Simulation summary

| formula | system | theory | remark | result |
|---|---|---|---|---|
| initially bare Ge(100), with buckled dimers (p(2×2)), then modified (added HF: 1.6 per nm²) | recoil ejection of H from the surface, kick along the outward normal to the H atom, which has 1 H-Ge bond to the surface and lies 0.15 Å below the highest atom, 1.28 nm² cell at 0 K | r2SCAN meta-GGA | this method missed its lab check on differences between elements' cohesive energies | frozen-atom removal energy (to take neutral H far away with every atom frozen) 3.14 eV |
| Si₀.₅Ge₀.₅ grown pseudomorphically on Si(001) | Ge atom (bonded to 3 Si at 2.40 to 2.49 Å; 2.1 Å from the defect's centre; 7.8 Å into the Si0.5Ge0.5 from the other interface) at a Si vacancy (charge -1; spin moment 1 μB; 7.7 Å into the Si0.5Ge0.5 from the interface) in a stack | HSE06 ΔSCF | atoms' shifts narrowly missed their lab check; one small model of the interface; the mean of any spin-split line | core-level Ge 2p binding-energy shift (relative to the same atom without the defect) -0.84 eV |